NaS₃Tl (Cm), S_Tl⁰ center, 30-atom cell, from the pure elements
functional: hybrid DFT (HSE06)
remark: doubtful: it includes the strain energy of another functional's geometry
defect formation energy: 2.28 eV

Cl₄MnRb₂ (I4/mmm), I_Cl center (next to 1 Mn), 1 in 16
functional: hybrid DFT (HSE06)
length of lattice vector a: 5.097 angstrom
lattice constant c: 16.59 angstrom
mean shortest interatomic distance from the doping site: 2.924 angstrom
lattice volume change on a per-atom basis: 2.435 %

Au₆MgNi (P4/mmm), Cu_Ni center, 1 in 4
functional: DFT-PBEsol
substitution energy E_sub: -0.39 eV

ordered Ge₂.₅Si₀.₅C (Pm)
functional: DFT (r2SCAN)
enthalpy of formation: 0.53 eV atom⁻¹

Ba₂CuFO₂ (R3̄m), Ni_Cu center, 1 in 7
functional: hybrid DFT (HSE06)
cell spin magnetic moment: 1 μB
largest single-site spin moment (m_max): 0.963 μB

Co₄Ni₃Pt (Pmma), Pt_Co⁰ center (site 1 of 2), 32-atom cell, from the pure elements
functional: DFT-PBEsol
defect formation energy: 0.09 eV

IrNb₂Si₂ (C2/m), Al_Si center (next to 1 Ir, 7 Nb and 1 Si), 1 in 12
functional: vdW-DF-C09
remark: doubtful: it includes the strain energy of another functional's geometry
substitution energy E_sub: 0.82 eV

purple plague (AuAl2) (Fm-3m)
functional: DFT-PBEsol
electronic density of states near the Fermi level (within about 0.4 eV): 0.297 states/eV per atom